DFT results

## rhombohedral Ti₂CN in R3̄m, No. 166, dilute Cr solute
DFT-r2SCAN results
enthalpy of dissolution per Cr atom: 0.34 eV
solution enthalpy ΔH_sol of Cr at the solid solubility limit: 0.34 eV
lattice volume change per dissolved chromium atom: -1.5 Å³